[r²SCAN] Ta12RhAuSb2 (Pmm2): maximum distance from Ta to its first-shell neighbors = 3.240 Å
[r2SCANh] MgNa2SnS4 (P-42m), on the lattice of MgAg2SnS4: calculated electronic band gap = 2.95 eV
[WC] RbLiTiF6 (P312): calculated electronic band gap = 5.08 eV
[r²SCAN] Sc4TeS2 (Cmcm): maximum distance from Sc to its first-shell neighbors = 2.601 Å